Crystal & Space group & Functional & d ln M/d ln V & Bulk modulus −V(∂P/∂V) [GPa] \\
\hline
Sc3MnGa2 & Cmmm, orthorhombic & r2SCAN meta-GGA & 0.44 & 78.1 \\
Co2CrGa & Fm-3m & r2SCAN meta-GGA & 0.61 & 215 \\
Nb7Co6 μ phase & - & r2SCAN meta-GGA & 5.68 & 171 \\
Ta4NbS8 & P63/mmc, hexagonal & r2SCAN meta-GGA & 1.67 & 93.6 \\
Ru4IrGa5 & P4/mmm & r2SCAN meta-GGA & 15.3 & 229 \\
bct Fe3B & - & r2SCAN meta-GGA & 0.80 & 203 \\
FeNi5Pd2 & I4/mmm, tetragonal & r2SCAN meta-GGA & 0.56 & 203 \\
quadruple perovskite NaMn7O12 & Im-3, cubic & r²SCAN+U & 0.40 & 201 \\
Ni9Al2Sb & P4/mmm, tetragonal & r2SCAN meta-GGA & 1.90 & 197 \\
CrH2 & I4/mmm, tetragonal & r2SCAN meta-GGA & 0.75 & 100 \\
CaCrAl11 & C2/m, monoclinic & r2SCAN meta-GGA & 2.29 & 78.8 \\
Co3Ni4 & I4/mmm, tetragonal & r2SCAN meta-GGA & 0.42 & 222 \\
Bi2Co2O7 & Fd-3m, cubic & r²SCAN+U & 0.60 & 200 \\
Y5Ge2Bi & I4/mcm, tetragonal & r2SCAN meta-GGA & 0.16 & 63.6 \\
VZn6 & Fm-3m & r2SCAN meta-GGA & 1.48 & 90.6 \\
Cr3PdP4 & Pm, monoclinic & r2SCAN meta-GGA & 1.78 & 97.1 \\